First-principles data

Compound, Symmetry, System, Functional, Remark, "Near-Fermi-level density of states (DOS, window half-width ≈ 0.2 eV) [states/eV per atom]"
Ba2Cd2Au4ZnCu, "C222, no. 21", in the Ba2Cd2Au4ZnAg lattice, r²SCAN, doubtful, 0.360
IrCuAl2, P63mc, -, LAK, -, 0.406